HfO2 on the In-terminated InP(001) surface, O atom (bonded to 2 Hf at 2.02 to 2.27 Å and 1 In at 2.17 Å; 1.6 Å into the amorphous HfO2 from the interface) in a stack
functional: HSE06 ΔSCF
remark: atoms' shifts narrowly missed their lab check; one small model of the interface
O 1s XPS peak shift towards higher binding energy from the average position inside the amorphous HfO2: -0.19 eV

gas-phase silyl group transfer between NbI5 and Si2H6 producing Nb(SiH3)I4 and SiH3I
functional: ωB97X-D3(BJ)
length of the reacting Nb–I bond in the first reactant: 2.60 Å
Nb-I Mayer BO (reacting bond, reactant 1): 1.27
Hirshfeld partial charge on the Nb atom of the first reactant: 0.46 e
length of the reacting Si–Si bond in the second reactant: 2.33 Å
Mayer bond order for the Si-Si bond of the second reactant that undergoes reaction: 0.95
Hirshfeld atomic charge of Si at the reaction center in reactant 2: 0.2 e

gas-phase reaction [AlCl2(OH)]2 → 2 AlCl2(OH)
functional: ωB97M-V//PBE0-D3(BJ)
remark: not checked against measurements
heat of dissociation at 298 K: 262.4 kJ mol⁻¹
reaction Gibbs free energy at 298 K and 1 bar: 202 kJ mol⁻¹
reaction Gibbs free energy at 500 K and 1 bar: 159 kJ mol⁻¹
reaction Gibbs free energy at 700 K and 1 bar: 116 kJ mol⁻¹

SiF3I/C54-TiSi2(131) (Si/Ti-terminated, axis convention a < b < c)
functional: r2SCAN+rVV10//rev-vdW-DF2
remark: the same calculation in rev-vdW-DF2 missed its lab check on binding energies
harmonic ΔG_ads at 200 °C, 10 Pa: 0.29 eV
harmonic ΔG_ads at 300 °C, 10 Pa: 0.54 eV
harmonic ΔG_ads at 400 °C, 10 Pa: 0.78 eV

amorphous In-Ga-Zn-O (In:Ga:Zn = 4:2:3), O atom (bonded to 1 In and 2 Zn; 3.56 Å from the defect) at an O vacancy holding one H (charge +1; as H on metal; the missing O was bonded to 3 In and 1 Zn; nearest metals In at 2.1 Å, In at 2.3 Å, Zn at 2.3 Å, In at 2.4 Å and Zn at 3.2 Å)
functional: LAK on r2SCAN geometries
remark: such values missed their lab check; a learned potential made the glass
¹⁷O C_Q: 3.82 MHz

gas-phase reaction Al(CH3CH(CH2)CH3)2(iPr-amd) → Al(CH3CH(CH3)NC(CH3)NCHCH3)(CH3CH(CH2)CH3)2 + CH3, iPr-amd: N,N'-diisopropylacetamidinate
functional: ωB97M-V//PBE0-D3(BJ)
remark: not checked against measurements
reaction enthalpy at 298 K: 325.6 kJ mol⁻¹

Ge (space group Fd-3m, No. 227), Ar in an interstitial site at the intrinsic (111) stacking fault, charge 0, relative to its lowest site in the bulk
functional: HSE06 on r2SCAN geometries (VASP)
remark: not checked against measurements
segregation energy at a site with 6 germanium neighbours, 1.6 Å from the fault centre: -1.403 eV

substitutional Nb on the Ta site at the 180° (11-20) domain wall of LiTaO3 (R3c), the Y wall, charge 0, defect at (0.5, 0.5, 0.5) of the non-polar parent's rhombohedral cell, one defect per 81 Å² of wall
functional: r2SCAN on r2SCAN+rVV10 geometries
remark: not checked against measurements
activation energy of the single wall step that crosses the defect, taken in the easier direction: 0.139 eV
E_a for the wall step through the defect, harder direction: 0.139 eV
E_a for domain-wall motion past the defect (overall, easy direction): 0.171 eV
E_a for domain-wall motion past the defect (overall, hard direction): 0.172 eV
domain-wall propagation barrier in the absence of the defect, at equal wall area: 0.116 eV

Si, Zn(Si) defect, charge 0, spin 1, about C3v symmetry, nucleus: Zn with 4 Si at 2.34 to 2.45 Å, part of the defect and with the most spin
functional: PBEsol on HSE06 geometries
remark: the ground state is unsure; sensitive to the k-mesh
spin-up minus spin-down electron count in the atom's Voronoi cell: 0.173 electrons

Si(OSiH3)3-OSiH3 cluster model of SiO2 at the second transition state of Si–O cleavage by F⁻(aq), 3 further explicit waters, etchant at 1 mol/L, associative path; at this point: Si-O breaks
functional: B3LYP-D4/C-PCM
d(Si–O) for the bond to the leaving group: 2.420 Å
magnitude of the unstable-mode frequency: 164 1/cm

single hydrogen atom at an oxygen vacancy site in amorphous In-Ga-Zn oxide, cation ratio In:Ga:Zn = 1:3:2, charge 0, with H bonded to Ga at 1.64 Å, Zn at 2.02 Å, and 2.68 Å from the nearest O
functional: r2SCAN meta-GGA
remark: a learned potential made the glass
Bader atomic charge of H: -0.45 e

Ga2O3 (amorphous), O atom (neighbours Ga at 1.90 Å (which has 4 O), Ga at 2.00 Å (4 O), Ga at 2.12 Å (4 O), Ga at 2.14 Å (5 O); 2.28 Å from the defect) at an O vacancy (charge 0; the missing O was bonded to 3 Ga; nearest metals Ga at 1.5 Å, Ga at 1.7 Å, Ga at 2.0 Å, Ga at 2.8 Å and Ga at 3.1 Å), 1 eV broadening, energy scale calibrated to ZnO's measured peak
functional: LAK with a full core hole on r2SCAN geometries
remark: such values missed their lab check; a learned potential made the glass
oxygen K-edge XAS onset (0.25 Mb cross-section threshold): 532.51 eV
center of gravity of the O K-edge absorption from 528 to 548 eV: 538.41 eV
O K-edge absorption peak energy (single peak): 534.3 eV

one hydrogen atom at an oxygen vacancy site in a-InGaZnO4 (cooling rate of 3 K/ps), mean over sites, Fermi level at the conduction band minimum, against ½O2 and ½H2
functional: HSE06 hybrid DFT
remark: a learned potential made the glass; not checked against measurements
formation energy at charge +1: 3.13 eV

a single Mo adatom on one layer of pseudomorphic Co on Cu(100)
functional: transition-state theory on r2SCAN+rVV10 with PBEsol's prefactor
remark: not checked against measurements; the adatom is metastable, as it's lower once it enters or rearranges the surface; the added element's arrangement is assumed
surface-diffusion hop rate per path, lowest-barrier direction, 25 °C: 1500 s⁻¹
surface-diffusion hop rate per path, lowest-barrier direction, 100 °C: 100000 s⁻¹
surface-diffusion hop rate per path, lowest-barrier direction, 250 °C: 1.2e+07 s⁻¹
surface-diffusion hop rate per path, lowest-barrier direction, 400 °C: 1.8e+08 s⁻¹

cristobalite-like GeSe2 (space group I-42d, No. 122), B(i) defect
functional: r2SCAN+rVV10
remark: the spin is unsure; a lower state may be missing
N_unpaired (q = 0): 1
N_unpaired (q = -1): 0.0
local magnetic moment on the B atom in charge state 0, within its PAW sphere: 0.02 μ_B

short-circuited SrNbO3/PbZr0.5Ti0.5O3/SrNbO3 (001) capacitor with a tetragonal P4mm film and NbO2-terminated electrodes, 17 cation planes thick, ending in PbO, ordered alloy, cubic perovskite SrNbO3 strained to fit the film, abrupt single-domain model, planes counted from the interface that the polarization points away from
functional: r2SCAN+rVV10
remark: not checked against measurements
g(E_F) for cation layer 13: 0.080 per eV per cation
g(E_F) for cation layer 14: 0.73 per eV per cation
g(E_F) for cation layer 15: 0.25 per eV per cation
g(E_F) for cation layer 16: 1.2 per eV per cation
g(E_F) for cation layer 17: 0.40 per eV per cation

gaseous LaCp3, name: tris(cyclopentadienyl)lanthanum
functional: ωB97X-D3(BJ)
minimum La–C distance between central atom and ligand: 2.797 Å
longest centre–ligand distance r_max(La–C): 2.823 Å
angle at La between the Cp ring centers: 120 degrees

a shorted capacitor of tetragonal (P4mm) BaTiO3 (001) between SrO-ended SrRuO3(001) electrodes, 17 cation planes thick, ending in TiO2, at -3% biaxial strain, cubic perovskite SrRuO3 strained to fit the film, abrupt single-domain model
functional: r2SCAN+rVV10
remark: not checked against measurements; sensitive to spin; carriers spilled into the film in r2SCAN+rVV10, so barriers and fields reflect a pinned band edge, not the interface
out-of-plane electric field in the film (negative when opposite to the polarization): -4.3 MV/cm

a-MoO3 with 4.1 OH/nm² (Mo native oxide model), reaction O-H* + MoOF4 → O-MoF4(OH)*, 1.46 nm² cell
functional: rev-vdW-DF2//r2SCAN+rVV10
remark: r2SCAN+rVV10 missed its lab check on barriers; from a constrained structure, not a true saddle; one patch of a glass that a learned potential made
energy barrier with respect to the adsorbed state: 0.88 eV
TS energy relative to separated reactants: 0.04 eV

gaseous InMe2Br
functional: PBE0-D3(BJ)
dipole moment of the molecule, μ: 3.72 D
ε_HOMO: -7.34 eV
computed ε_LUMO − ε_HOMO: 6.06 eV
zero point energy: 188.2 kJ mol⁻¹
standard-state entropy at 298 K: 380 J/(mol K)
harmonic IR peak position of the most intense band: 754 1/cm

Si2ON2 (space group Cmc21), Ni on Si's site
functional: r2SCAN with HSE06 band edges
remark: this method missed its lab check on levels
zero-phonon transition energy for hole capture by the q = -2 defect: 3.78 eV
E_rel (h⁺ capture at q = -2): 0.81 eV
mean energy of the phonons coupled to hole capture by a centre of charge -2: 88 meV
lower bound on the Huang–Rhys factor S for hole capture in charge state -2: 9.1
classical activation barrier to radiationless hole capture at a centre of charge -2: 2.74 eV
emission FWHM at 300 K for hole capture in charge state -2: 0.65 eV

methylated amorphous SiO2 (a model of SiOCH), with 2.8 Si-CH3 and 1.4 OH per nm², carrying the product of Ru(chd)(CO)3 → Ru(chd)(CO)2* + CO, reaction Ru(chd)(CO)2* + H2 → RuH(CO)2(chd·H)* (and then RuC8H10O2 leaves to the gas), 1.45 nm² cell, gas at 10 Pa
functional: transition-state theory on optB88-vdW//r2SCAN+rVV10
remark: not checked against measurements; one patch of a glass that a learned potential made; the slab may have a lower form
common logarithm of the forward reaction rate coefficient (per second, from the adsorbed state) at 250 °C: 5.1

the gas-phase dissociative ionization e⁻ + Ta(NEt)Cl3 → TaCl3 + NEt⁺ (rearranged) + 2 e⁻
functional: PBE0-D3(BJ)//ωB97X-D3(BJ)
remark: not checked against measurements; a ground state's spin is unsure
thermodynamic threshold energy at 0 K: 12.96 eV

[Cr(NH3)6]³⁺(aq), octahedral, quartet
functional: ωB97M-V/SMD//B3LYP-D4 with 12 explicit outer waters
summed IAO partial charge of the outer waters: 0.34 e